DFT-PBE run on tantalum vanadium oxide Ta3VO10 [Pm], +2% (001) biaxial strain finished: elastic strain energy = 7.350 meV/atom, average of the two in-plane principal stresses (tension taken as positive) = 4.321 GPa
WC run on LiNbO3-type magnesium metasilicate finished: directionally averaged hole effective mass (harmonic mean) = 1.786 m0
PET-MAD-S 1.6 (machine-learned potential) run on LaHgAl3 [I4mm] finished: formation enthalpy = -0.5 eV atom⁻¹
PET-OMat-S+D3(BJ) (machine-learned potential) run on lithium metathiogermanate (Li2GeS3) [Cc] finished: mean atomic volume = 20 A^3/atom
DFT (LDA) run on calcium aluminum tantalum oxide Ca2AlTaO6 [I4/m], pressurized to 8 GPa finished: volume change = -3.664 %
DFT (LDA) run on SbVS4 [P-6m2], no spin (remark: doubtful: it includes the strain energy of another functional's geometry) finished: energy relative to the ferromagnetically initialized configuration = -33.84 meV per V atom
rSCAN run on lanthanum yttrium telluride LaYTe6, two-dimensional (2D) nanosheet finished: D(E) averaged from about 0.2 eV below to about 0.2 eV above EF = 0.196 states/eV per atom
r²SCAN+D3(BJ) run on InBSb2 [R3m], pressurized to 1 GPa finished: calculated E_gap = 0.0 eV
DFT-PBEsol run on hcp elemental rhodium finished: D(E) averaged from about 0.2 eV below to about 0.2 eV above EF = 1.718 states/eV per atom
PET-OMat-S (machine-learned potential) run on indium gallium aluminum phosphide In2GaAl3P6 [Cm], uniaxial strain ε = +1% along [010] finished: mean atomic volume = 23 A^3/atom
MACE-MPA-0 (machine-learned potential) run on HfZr2SiO8 [Amm2] (remark: without LO-TO splitting) finished: highest phonon wavenumber at q = 0 (without LO–TO splitting) = 824 1/cm
r²SCAN+rVV10 run on germanium(II) selenide (GeSe), two-dimensional (2D) nanosheet, +3% equibiaxial in-plane strain finished: calculated E_gap = 1.3 eV